Interstitial H in rutile TiO2 in P42/mnm (charge 0, spin 1/2, about C1 symmetry, nucleus: Ti with 6 O at 1.91 to 2.00 Å, 3.5 Å from the atom with the most spin) was studied in PBEsol on HSE06 geometries (remark: hardly checked against measurements for such a metal; much of the isotropic part may be the PAW potential's error; the orbital term is left out, and may be large), where its isotropic HFCC of titanium-47 equals -1.08 MHz.